compound & space group & case & method & remark & result \\
\hline
Zn$_{2}$SiO$_{4}$ & #122 & neutral lithium interstitial defect, supercell of 28 atoms & WC & doubtful & net spin magnetic moment per cell 0.001 μB; largest local magnetic moment (spin contribution) 0.000 μB \\
GeAsSe & - & Ga substituting for Ge (site 2 of 2) in a sheet, 1 in 8 & r²SCAN+D3(BJ) & doubtful & net spin magnetic moment per cell 1 μB \\
GaAl$_{2}$N$_{3}$ & #36 & neutral nitrogen antisite on the aluminum site (site 2 of 2), supercell of 24 atoms & LDA & doubtful & net spin magnetic moment per cell 0.165 μB; largest local magnetic moment (spin contribution) 0.074 μB \\
HfSSe & P3m1 & P substituting for Se (site 1 of 3), 1 in 12 & LDA & doubtful & net spin magnetic moment per cell 0.334 μB; largest local magnetic moment (spin contribution) 0.034 μB \\
SbOBr & #129 & neutral vacant antimony site, supercell of 24 atoms & LDA & doubtful & net spin magnetic moment per cell 0.321 μB; largest local magnetic moment (spin contribution) 0.036 μB \\
ordered In$_{0.75}$Al$_{0.25}$N & #8 & silicon replacing nitrogen (site 3 of 4), substituted fraction x = 1/16 & GGA-PBEsol & doubtful & net spin magnetic moment per cell 0.092 μB; largest local magnetic moment (spin contribution) 0.017 μB \\
ZnCdTe2 & P-4m2 & Bi substituting for Cd, 25% Bi & mBJ & doubtful: the moment doesn't fit the electron count, so bands are partly filled on this k-mesh & net spin magnetic moment per cell 0.843 μB; largest local magnetic moment (spin contribution) 0.379 μB \\
Al2NP & R3m & neutral P interstitial, 28-atom cell & GGA-PBE & doubtful: the moment doesn't fit the electron count, so bands are partly filled on this k-mesh & net spin magnetic moment per cell 0.555 μB; largest local magnetic moment (spin contribution) 0.107 μB \\